Formula & Symmetry & Functional & Full-QHA orientation-averaged linear expansion coefficient α_L at 300 K with the HSE06 hybrid functional [×10⁻⁶ K⁻¹] \\
\hline
Nb3TiO6 & R-3 & fully quasi-harmonic phonons in HSE06 (with r2SCAN's k-mesh correction) & 4.7 \\
Nb4Ti2Ba7O21 & R-3m & fully quasi-harmonic phonons in HSE06 (with r2SCAN's k-mesh correction) & 13.6 \\